HSE gives La on Al's site next to Y on Al's site in alpha-Al2O3 (R-3c) (remark: some electrons of La_Al–Y_Al(-2) may be the host's own) an association energy (EF at the CBM, energy cost of separating the pair) of 0.43 eV. HSE predicts that the B-Si pair (B_Al–Si_Al) in AlN has an association energy ((B_Al-Si_Al) (q = +2) formed from B_Al (q = +1) + Si_Al (q = +1), energy cost of separating the pair) of -0.38 eV, an association energy ((B_Al-Si_Al) (q = +1) formed from B_Al (q = 0) + Si_Al (q = +1), energy cost of separating the pair) of 0.00 eV, an association energy ((B_Al-Si_Al) (q = 0) formed from B_Al (q = 0) + Si_Al (q = +1) + e⁻, energy cost of separating the pair) of 0.64 eV and an association energy ((B_Al-Si_Al) (q = -1) formed from B_Al (q = 0) + Si_Al (q = -1), energy cost of separating the pair) of 0.97 eV. HSE predicts that the Al-vacancy pair (Al_Hf–Vac_O) in ferroelectric orthorhombic HfO2 has an association energy ((Al_Hf-Vac_O) (q = +2) formed from Al_Hf (q = 0) + Vac_O (q = +2), energy cost of separating the pair) of 0.87 eV, an association energy ((Al_Hf-Vac_O) (q = +1) formed from Al_Hf (q = -1) + Vac_O (q = +2), energy cost of separating the pair) of 1.24 eV, an association energy ((Al_Hf-Vac_O) (q = 0) formed from Al_Hf (q = -1) + Vac_O (q = +1), energy cost of separating the pair) of 0.85 eV, an association energy ((Al_Hf-Vac_O) (q = -1) formed from Al_Hf (q = -1) + Vac_O (q = 0), energy cost of separating the pair) of 0.31 eV and an association energy ((Al_Hf-Vac_O) (q = -3) formed from Al_Hf (q = -1) + Vac_O (q = -2), energy cost of separating the pair) of -0.27 eV. HSE gives the Be-C pair (Be_C–C_i) in diamond (C) (remark: Be_C–C_i(+2) has rearranged away from the named sites) an association energy ((Be_C-C_i) (q = +2) formed from Be_C (q = +1) + C_i (q = +1), energy cost of separating the pair) of 10.67 eV.